Simulation summary

cubic In4GeS4 in Pa-3 by r2SCAN → volumetric mass density 4.71 g cm⁻³, E_compound − E_competing phases -16 meV per atom, crystal binding energy relative to isolated atoms 3.45 eV per atom
breyite (CaSiO3) in P-1 by r²SCAN+rVV10 → elastic shear modulus 46 GPa, Young's modulus 117 GPa
L21 TiCo2Si by r²SCAN, from the Fermi surface → ⟨ωp⟩ 2.99 eV
ZnSnO2 in C2/m by HSE06 → theoretical Eg^dir 2.81 eV